r2SCAN meta-GGA predicts that Al₂MnSi (P6₃/mmc) has a V/N of 14 A^3/atom.
r2SCAN meta-GGA gives TaHf₃Sb (C2/m) an interband imaginary permittivity ε″ at 0.5 eV of 52, an interband imaginary permittivity ε″ at 0.75 eV of 45, an interband imaginary permittivity ε″ at 1 eV of 31, an interband imaginary permittivity ε″ at 1.25 eV of 28, an interband imaginary permittivity ε″ at 1.5 eV of 28 and an interband imaginary permittivity ε″ at 2 eV of 25.
r2SCAN meta-GGA predicts that Ti (P6₃/mmc) has a NN Ti–Ti separation of 2.89 angstrom.
r2SCAN meta-GGA gives PdP₄ (P2₁/c) an avg. Bader vol. (Pd) of 16.8 Å³ and an avg. Bader vol. (P) of 17.0 Å³.